SCAN gives a neutral Hf vacancy in HfO2 in Pca21 (24-atom cell, Hf-rich) (remark: doubtful: it includes the strain energy of another functional's geometry) a formation enthalpy of 16.79 eV. DFT-PBE predicts that an Al_Pb^0 center in LaAl2Pb2 in P-3m1 (30-atom simulation cell) has an average outward breathing displacement of the defect's nearest neighbours of -0.318 Å and a maximum host-atom displacement of 0.657 Å. DFT (LDA) gives the (110) facet of alpha-potassium borohydride in F-43m (slab thickness = 7.1 Å) a calculated energy band gap of 5.25 eV. AM05 predicts that TaNbW2C4 in P3m1 has a density of electronic states g(E) within roughly 0.4 eV on either side of the Fermi level of 0.355 states/eV per atom. MACE-MPA-0 (machine-learned potential) gives CoCu3 in R-3m an incompressibility of 139 GPa. MACE-MPA-0 (machine-learned potential) gives the (10-10) facet of 4H-silicon carbide in P63mc (5.4 Å film with H-terminated surfaces) a surface energy referenced to the bulk and molecular H2 of -0.429 J/m^2. DFT-PBE gives the (11-20) facet of ZrNbBSi in R3m (slab thickness = 6.8 Å) a density of electronic states g(E) within roughly 0.2 eV on either side of the Fermi level of 0.773 states/eV per atom. DFT-r2SCAN predicts that a H_i^0 center in Mo3B2 in P4/mbm (30-atom cell, B-rich growth conditions) has a formation enthalpy of 1.00 eV. DFT-PBEsol gives a V_Li^0 center in LiZn3 in P63/mmc (24-atom simulation cell) (remark: doubtful) a density of electronic states g(E) within roughly 0.4 eV on either side of the Fermi level of 0.233 states/eV per atom. DFT-PBE predicts that the (001) facet of AuGa in Pnma (slab thickness = 6.5 Å) has a WF of 4.00 eV. DFT-PBEsol predicts that the (11-20) facet of ordered Ta0.5Nb0.5N in P-6m2 (slab thickness = 10.3 Å) has a WF of 4.03 eV. DFT-PBEsol predicts that CsCl-type LiPb has a density of electronic states g(E) within roughly 0.2 eV on either side of the Fermi level of 0.342 states/eV per atom and a Fermi velocity averaged over the Fermi surface of 13.99 10⁵ m/s. HSE06@PBE gives half-Heusler HfPdSn in F-43m a calculated widest band gap in the vicinity of the Fermi level of 0.472 eV and a calculated gap between the highest occupied and lowest unoccupied levels of 0.472 eV. DFT-PBEsol predicts that YSc5N6 in Cmmm has a heat of formation of -2.02 eV/atom. revPBE+D3 gives a freestanding sheet of InAlS3 in Cm (3-layer slab) (remark: doubtful) an E_vac − E_CBM of 5.29 eV. RPBE predicts that BaSrHf2O6 in Cmmm (remark: doubtful: it includes the strain energy of another functional's geometry) has a heat of formation of -3.11 eV/atom. DFT-PBEsol predicts that W3SiC4 in P-43m has a density of electronic states g(E) within roughly 0.4 eV on either side of the Fermi level of 0.495 states/eV per atom, an arithmetic mean of the Voigt and Reuss shear moduli of 71.00 GPa, a Young's modulus E in the Hill approximation of 195.1 GPa, a max. Γ phonon freq. (computed cell) of 747.3 cm-1, an E_mix (ref. SiC and WC, both F-43m) of 153.3 meV atom⁻¹ and a ν_VRH of 0.374. DFT (LDA) predicts that the (001) facet of face-centered cubic ruthenium (slab thickness = 7.5 Å) has a density of electronic states g(E) within roughly 0.2 eV on either side of the Fermi level of 1.373 states/eV per atom. DFT-PBEsol predicts that the (10-10) surface of wurtzite AlAs in P63mc (13.9 Å film) has an E_surf of 0.71 J/m^2. DFT-PBEsol gives the (100) facet of ordered In0.2Ga0.8As in I-4 (slab thickness = 18.2 Å) an E_surf of 0.94 J/m^2. DFT-PBE gives the (100) facet of WGeSi in I4mm (slab thickness = 4.9 Å) (remark: doubtful: it includes the strain energy of another functional's geometry) an E_surf of 2.11 J/m^2. DFT-PBE predicts that an O_i^0 center in O3-type sodium cobalt oxide (28-atom supercell, referenced to the pure elements) (remark: doubtful: it includes the strain energy of another functional's geometry) has a formation enthalpy of 2.45 eV. MACE-MPA-0 (machine-learned potential) predicts that Pt2Ga3 in P-3m1 has a heat of formation of -0.62 eV/atom. rSCAN predicts that the (100) facet of LaCu2Si2 in I4/mmm (slab thickness = 6.2 Å) has a density of electronic states g(E) within roughly 0.2 eV on either side of the Fermi level of 0.563 states/eV per atom.